Computed values

Compound & System & Theory & Remark & Bader effective charge of carbon in the ground state [e] & Final-state Bader charge of C, including the core-hole charge [e] & Bader electrons gained by the adsorbate upon core-hole creation (overestimates the charge transfer) & Full span of initial-state C 1s XPS shifts within the set of like atoms (highest − lowest) [eV] \\
\hline
hydroxylated (001) surface of monoclinic HfO2 with 7.6 bridging OH groups per nm² & C atom (in C8H24N4Ta; bonded to 3 H and N; one of 8 alike) of the adsorbed product of the step O-H* + Ta(NMe2)5 → O-Ta(NMe2)4* + HNMe2, adsorption density 0.95 nm⁻² & r2SCAN on r2SCAN+rVV10 geometries & the product may have lower forms & 0.41 & -0.74 & 0.22 & 0.35 \\